- t-phase HfO2 (space group P42/nmc) with 6.25 cation% Ca and 6.25 cation% Mo, cell and ions relaxed to zero stress, single Hf28Ca2Mo2O64 SQS cell: r²SCAN+rVV10 (remark: the tetragonal cell is distorted, and is tetragonal only on average; the cell is held, and may deform if free) effective polar phonon frequency 247 cm-1